Computed values

Within PBEsol, CoIr4Ta3 (P4/mmm) (cell parameters taken from Ta3Ir4Al) is found to have a DOS near EF (about ±0.2 eV) of 0.935 states/eV per atom, a spin polarisation of the electronic states near the Fermi level of -17.82 % and a highest spin moment of any atom of 1.876 μB. Within r2SCAN, GaCa3 (P4/mmm) is found to have a DOS near EF (about ±0.2 eV) of 0.739 states/eV per atom, an average Fermi velocity of 4.545 10⁵ m/s, a shear modulus (VRH average) of 17.37 GPa, a Hill-averaged Young's modulus of 42.34 GPa, a stiffness matrix element C11 of 53.70 GPa and a stiffness matrix element C12 of 5.37 GPa. TiV5 (P-3m1) was studied in r2SCAN, where its DOS near EF (about ±0.2 eV) equals 1.677 states/eV per atom. Within MS1, Ni3Sr4Sb (Pmm2) is found to have a DOS near EF (about ±0.2 eV) of 0.596 states/eV per atom.